Computed values

With GGA-PBEsol, we obtain for CdSiPBi in I212121 a bulk modulus of 55 GPa. With r²SCAN, we obtain for In2Ga4NP4As in P1, no. 1 (+1% (100) biaxial strain, out-of-plane dimension fixed) (remark: without LO-TO splitting) a top optical phonon of 526 cm⁻¹.